Task: estimate the N12 result for a CdHg2Te3(0 1 0) slab [Cc] (13.8 Å film).
Answer: VBM depth below vacuum 4.7 eV